Calculated properties

Nb$_2$B$_3$ [#63] by r2SCAN (remark: not checked against measurements) → Nb p contribution to the projected density of states at the Fermi level 1 %, Nb-d fraction of the projected DOS at the Fermi energy 82 %, PDOS_B-s(E$_F$)/ΣPDOS(E$_F$) 1 %, B p contribution to the projected density of states at the Fermi level 17 %
low-density a-InGaZnO$_4$ model with ρ = 5.53 g·cm⁻³, In atom (bonded to 6 O at 2.06 to 2.60 Å), defect-free quenched configuration #2 by LAK on r2SCAN geometries (remark: such values missed their lab check, which had only other elements; a learned potential made the glass) → ¹¹⁵In nuclear quadrupole coupling constant (C_Q) -166 MHz
adlayer of NH on the Si-terminated (10$\bar{1}$2) surface of NbSi$_2$, periodic surface cell of 1.53 square nanometres by RPBE//rev-vdW-DF2 (remark: not checked against measurements; the surface itself rearranges; lies above a mixture of thinner and denser layers in rev-vdW-DF2) → adlayer formation energy per adsorbate at 11.7/nm², with gaseous NH$_3$ and H$_2$ as reference states -0.02 eV
In-Ga-O in the amorphous phase (In:Ga at. ratio 1:1), O atom (bonded to 2 In and 2 Ga at 1.90 to 2.15 Å), defect-free quenched configuration #2 by r2SCAN (remark: such values missed their lab check; a learned potential made the glass) → C_Q (e²qQ/h) of ¹⁷O 1.70 MHz, electric field gradient asymmetry parameter 0.71